Calculated properties

Compound  Space group  Method  Total energy with respect to the P3121 structure [meV per atom]
rutile TiO2  No. 136  SevenNet-0 (machine-learned potential)  -11.38